orthorhombic ReSe₄Ti (No. 65) by DFT (r2SCAN) => density 7.034 g/cm³, average nearest-neighbour interatomic distance 2.481 angstrom, lattice parameter a 8.553 angstrom, b 8.741 angstrom, lattice parameter c 3.474 angstrom, mean bond length between the Re site and its 6 nearest neighbours 2.490 angstrom
CdSb4Te7 (P-3m1) by hybrid DFT (HSE06) (remark: doubtful: it includes the strain energy of another functional's geometry) => formation energy -0.17 eV atom⁻¹
ZnTe (P6422), -3.6% biaxial strain in the (11-20) plane, other dimensions held by Stillinger-Weber (force field) (remark: doubtful: it relaxed to a cell whose proportions differ from the given one's by over 8%) => strain energy 68.42 meV atom⁻¹, direction-averaged in-plane stress σ_ip (positive for tension) -13.20 GPa
monoclinic Hg₃Pd₄Ta₂ (No. 12) by DFT-PBEsol => DOS within ~0.2 eV of E_F 0.619 states/eV per atom
monoclinic C₆H₃Cl₂NO₂ (No. 11) by DSH => calculated energy band gap 4.90 eV
trigonal SSeTa (No. 164) by r2SCAN+rVV10 => DOS within ~0.4 eV of E_F 0.478 states/eV per atom
trigonal AlF₆K₂ (No. 164), at 15 GPa by DFT-PBEsol => DOS within ~0.2 eV of E_F 1.201 states/eV per atom
orthorhombic RhSn₂ (No. 64), -1% [100] uniaxial strain by hybrid DFT (HSE06) => strain energy 1.081 meV atom⁻¹, axial stress under uniaxial loading (tensile positive) -1.525 GPa
ScTiPbN (P-3m1), P-3m1 order with 0% unlike pairs by PBEsol+DMFT => maximum dynamically screened moment of a d shell in the paramagnetic state 0.154 μ_B, instantaneous d-shell moment (maximum over sites) 1.572 μ_B, quasiparticle mass renormalisation 1.136
monoclinic N₂ScY (No. 12) by DFT-PBEsol => formation energy -1.93 eV atom⁻¹
orthorhombic Ag₂AuCu₅ (No. 38), at 5 GPa by DFT-PBEsol => DOS within ~0.2 eV of E_F 0.278 states/eV per atom
rhombohedral Au₃GaMg₄ (No. 166) by DFT (LDA) => DOS within ~0.2 eV of E_F 0.288 states/eV per atom